First-principles data

Q: What does r²SCAN give for Zn4PdCa2Si3 [P-4m2]?
A: The density ρ is 4.98 g/cm^3.

Q: What does r²SCAN give for Pt4Ba2Sb3As [P-4m2]?
A: The density ρ is 10.5 g/cm^3.

Task: estimate the r²SCAN result for Pr2Ru3Ge5 [Ibam].
Answer: density ρ 8.58 g/cm^3

Q: What does r2SCAN+U give for PdNiLa2O6 [C2/m] (remark: elastically unstable)?
A: The density ρ is 7.32 g/cm^3.

Task: estimate the r²SCAN result for In2ZnRh4Ni [P4/mmm].
Answer: density ρ 10.8 g/cm^3

Q: What does r2SCAN+U give for CrFeF5 [P-1]?
A: The density ρ is 3.79 g/cm^3.

Task: estimate the r2SCAN+rVV10 result for C15H24N2O4 [P1].
Answer: density ρ 1.37 g/cm^3

Q: What does r2SCAN+rVV10 give for SnGeO3 [P21/c] (remark: elastically unstable)?
A: The density ρ is 4.53 g/cm^3.

Q: What does r²SCAN give for Co4HfB4 [P42/n]?
A: The density ρ is 9.26 g/cm^3.

Q: What does r²SCAN give for FeB [I41/amd]?
A: The density ρ is 6.78 g/cm^3.
When FeB (Pnma) is measured, the density is 6.75 g/cm³.

Q: What does r2SCAN+U give for MoFeBa2O6 [Immm] (remark: elastically unstable)?
A: The density ρ is 6.44 g/cm^3.

Task: estimate the r²SCAN result for RhSrBaO3 [C2/m].
Answer: density ρ 6.44 g/cm^3